{"formula": "CmCl3", "sg": "P63/m", "case": "(10-10) surface, 19.1 Å film", "xc": "HSE06", "calculated electronic band gap [eV]": 5.32}
{"formula": "PdAg", "sg": "P-6m2", "case": "neutral N interstitial defect, in the palladium-rich limit, using a cell of 36 atoms", "xc": "r2SCAN", "E_form [eV]": 2.01}
{"formula": "iridium (Ir)", "sg": "R-3m", "case": "(0001) slab, 13.3-Å-thick slab", "xc": "HISS", "remark": "doubtful: it includes the strain energy of another functional's geometry", "surface energy σ [J/m2]": 2.45}
{"formula": "CoNi", "sg": "C2/m", "case": "(001) surface, 3.8 Å film", "xc": "MEAM (force field)", "surface energy σ [J/m2]": 1.81}
{"formula": "Sr2Ir2CuSi3", "sg": "Amm2", "case": "(010) surface, 10.5 Å film", "xc": "HSE06", "DOS within ~0.2 eV of EF [states/eV per atom]": 0.423}
{"formula": "BaPt4Pd8", "sg": "C2/m", "case": "neutral Ar interstitial defect, 26 atoms per supercell, pure elements as reference", "xc": "PBEsol", "E_form [eV]": 4.17}
{"formula": "TaZn3", "sg": "P63/mmc", "xc": "PET-MAD-S 1.6 (machine-learned potential)", "elastic stiffness constant C44 [GPa]": 42.43, "νH": 0.336, "polycrystalline longitudinal sound velocity [km/s]": 4.325, "polycrystalline transverse sound velocity [km/s]": 2.150, "Debye temperature from elastic constants [K]": 293.1}
{"formula": "(010) K2TlBr3 surface", "sg": "Immm", "case": "16.3-Å-thick slab", "xc": "PBEsol", "surface energy σ [J/m2]": 0.11}
{"formula": "Al3InGa6P10", "sg": "P1", "xc": "MACE-MPA-0+D3(BJ) (machine-learned potential)", "polycrystalline shear modulus in the Voigt-Reuss-Hill approximation [GPa]": 40.61, "Young's modulus E in the Hill approximation [GPa]": 105.5, "largest normal-mode wavenumber at the simulation cell's Brillouin-zone center [cm-1]": 439.3, "ΔE_mix vs. Imm2 In2Ga3P5 and Imm2 Al2Ga3P5 [meV per atom]": 2.484, "νH": 0.299, "Vickers hardness (empirical model) [GPa]": 6.132}
{"formula": "(100) MgGaAs surface", "sg": "C2", "case": "3.7-Å-thick slab", "xc": "PBEsol", "surface energy σ [J/m2]": 0.52}
{"formula": "CdHg2Zn2Te5", "sg": "I-4m2", "xc": "r2SCAN", "formation enthalpy [eV/atom]": -0.41}
{"formula": "Ca2LaYAl4Si4", "sg": "C2/m", "xc": "SevenNet-0 (machine-learned potential)", "incompressibility [GPa]": 54}
{"formula": "(110) ScNiCu surface", "sg": "I4mm", "case": "6.8-Å-thick slab", "xc": "HSE06", "remark": "doubtful: it includes the strain energy of another functional's geometry", "surface energy σ [J/m2]": 1.28}
{"formula": "Ti2TeSe6", "sg": "C2/m", "case": "sheet, 3 layers", "xc": "r2SCAN+D3(BJ)+SOC", "ionization energy [eV]": 5.41}
{"formula": "TiPd2", "sg": "I4/mmm", "case": "Hf replacing Ti, 1 in every 9 substituted", "xc": "r2SCAN", "DOS within ~0.4 eV of EF [states/eV per atom]": 0.593}
{"formula": "HfRhCoGa", "sg": "F-43m", "case": "(110) surface, 8.6 Å film", "xc": "r2SCAN", "DOS within ~0.2 eV of EF [states/eV per atom]": 0.518, "spin polarization P close to the Fermi level [%]": 4.27, "maximum spin magnetic moment on a single atom [Bohr magnetons]": 1.179}